Computed values

[r²SCAN] kagome Sn₂Fe₃, interstitial H (remark: in a cell of 10 atoms): binding energy (BE) of one additional H atom = -0.08 eV, relaxation volume of one H interstitial = 1.0 Å^3
[r²SCAN] Ir₂TaZrGeSb (space group P-4m2): net magnetization = 0.0 μ_B/atom